Calculated properties

## Bi2C6Ti9 (space group C2/m)
DFT-r2SCAN results
V/N: 14 Å³/atom

## Al2N3Ti4 (space group P-3m1)
DFT-r2SCAN results
elastic shear modulus: 104 GPa
elastic modulus: 263 GPa

## C3Y4 (space group I-43d)
the study of doping limits (r2SCAN, against HSE06's band edges) results
n-type doping limit below the conduction band minimum: 0.04 eV
lowest Fermi level attainable by p-type doping, referenced to the VBM: 0.28 eV

## CaNi3B2 (space group P6/mmm), (20-21) surface, no spin
DFT-PBEsol results
work function φ: 3.6 eV